Simulation summary

According to r²SCAN, SrTmInO4 [Pmc21] has a formation energy per atom of -2.98 eV atom⁻¹.
At the vdW-DF3-opt2 level, intermetallic Ba2Al [C2/m, No. 12] shows a formation energy per atom of -0.10 eV atom⁻¹.